Calculated properties

the reaction NH2* → NH* + H* on Al-terminated γ-TiAl(110) was studied in optB88-vdW//rev-vdW-DF2 (remark: not checked against measurements), where its reaction energy E$_{rxn}$, non-interacting separate adsorbates equals -0.65 eV.
the aqueous equilibrium [Sr(H2O)9]²⁺ + H3SiO4⁻ ⇌ [Sr(H3SiO4)(H2O)6]⁺ + 3 H2O (ligand, in any protonation state: silicate) was studied in ωB97M-V/C-PCM//B3LYP-D4 with no outer waters (remark: the same calculation in ωB97M-V/SMD missed its lab check), where its lg K for complex formation at 25 °C equals 7.7.